crystal, space group, system, method, result
CuAsF6, R-3, no spin, r²SCAN, volume 12.9 Å³ per atom
trigonal ZnGeO3, P-31c, -, r²SCAN, density 6.19 g/cm³; cohesive energy 4.51 eV/atom
cubic Co3NiRh4Ga8, Pm-3m, -, r²SCAN, formation energy -0.46 eV per atom
tetragonal Zr5Sn2Si, I4/mcm, -, r²SCAN, shear modulus 60 GPa; Young's modulus 154 GPa